With a mean-field microkinetic model on rev-vdW-DF2 (worse than guessing on published processes), we obtain for thermal ALD of Cu on Cu(111) from Cu(P(CH3)3)(acac), then NH3, then H2 (doses: 10 Pa for 2 s then 100 Pa for 10 s then 100 Pa for 10 s, with 5 s purges, acac: acetylacetonate) (remark: this model missed its lab check; the model has no sink for the precursor's carbon, so any that stays limits growth; unlimited, CVD-like growth from an endless supply of gas, with solid C favoured) a net Cu GPC at 400 °C of 50 atoms/nm².